## CaPSe3 (P21/c), (110) surface, 9.0 Å film
r²SCAN results
electron affinity: 4.78 eV

## Y₅TeSe₅ (#2), neutral Y vacancy (V_Y) (site 2 of 3), pure-element reservoirs, 33-atom supercell
GGA-PBEsol results
formation energy: 1.96 eV

## CaHOAt (C2/m)
PET-MAD-S 1.6 (machine-learned potential) results
bulk modulus: 24 GPa

## Al₆As₅N (#157)
SG4 results
volume: 20.0 Å³/atom

## IrVNbTi (#216), (110)-oriented surface, 13.1 Å thick layer
r²SCAN results
surface energy: 2.54 J/m2

## Al₁₂V (#204), (001)-oriented surface, 3.8 Å thick layer
PBEsol+DMFT results
largest lasting moment of a d shell in the paramagnet: 2.921 μB
largest instantaneous moment of a d shell: 3.224 μB

## Ti6RuCu5 (P4mm), neutral Ti vacancy (site 6 of 6), 48-atom cell
r²SCAN results
mean outward shift of the defect site's first shell of neighbours: -0.051 Å
largest shift of a host atom: 0.269 Å

## In₂Pd₉La (#123), neutral Pd vacancy (V_Pd) (site 1 of 4), calculated in a cell of 24 atoms
HSE12s results
density of states within about 0.4 eV of the Fermi level: 0.299 states/eV per atom

## V₂TiHfGe₂ (#107), Ta substitutional on vanadium (Ta_V), substituted fraction x = 1/10
SCAN+rVV10 results
remark: doubtful: it includes the strain energy of another functional's geometry
substitution energy: 0.22 eV

## ZnMgFe₄Mn₂N₂ (#139)
PET-OMat-S (machine-learned potential) results
volume: 11.1 Å³/atom

## A15 PtMo₃ (#223), Ni substitutional on Mo (Ni_Mo), substituted fraction x = 1/24
optPBE-vdW results
substitution energy: 0.30 eV

## RhV₂C (#194), (112̄0)-oriented surface, 7.1 Å thick layer
HSE results
calculated band gap: 0.00 eV